Computed values

At the DFT-PBEsol level, diffusion of the Al self-interstitial along the Σ3 (112)[1-10] symmetric tilt grain boundary in CsCl-type NiAl (remark: not checked against measurements; a path might leave an antisite behind; the defect's lowest form includes an antisite, and might come apart) shows a lowest-direction migration energy relative to bulk of 0.67 eV and a migration barrier in the easiest direction minus the bulk's, plus the segregation energy of -0.76 eV.
At the RPBE level, diffusion of the Al self-interstitial along the coincidence interface of RuAl(110) with Ti-terminated TiN(111) (13:21 surface unit cells, twist angle 11.3°, in-plane strain in TiN of 1.7% and -1.2%) (remark: the same calculation in r2SCAN missed its lab check; an idealized interface; the defect's lowest form includes an antisite, and might come apart; may depend on the cell's width; a path might leave an antisite behind) shows a lowest-direction migration energy relative to bulk of 0.65 eV and a migration barrier in the easiest direction minus the bulk's, plus the segregation energy of -1.02 eV.
At the DFT-PBEsol level, the Al interstitial migrating along the Σ3 (112)[1-10] symmetric tilt boundary of a bicrystal of CsCl-type RuAl (remark: not checked against measurements; the defect's lowest form includes an antisite, and might come apart; a path might leave an antisite behind) shows a lowest-direction migration energy relative to bulk of 0.10 eV and a migration barrier in the easiest direction minus the bulk's, plus the segregation energy of -1.21 eV.
At the DFT-PBEsol level, diffusion of the Co vacancy along the coincidence interface of B20 CoSi(001) with Ti-terminated TiN(111) (matched at 6:15 surface cells, rotated by 0°, TiN strained by 1.5% and -2.4%) (remark: the same calculation in r2SCAN missed its lab check; an idealized interface; not relaxed in its magnetic state; the saddle's electronic state is unsure; the interface was relaxed in a higher electronic state) shows a lowest-direction migration energy relative to bulk of -0.47 eV and a migration barrier in the easiest direction minus the bulk's, plus the segregation energy of -0.70 eV.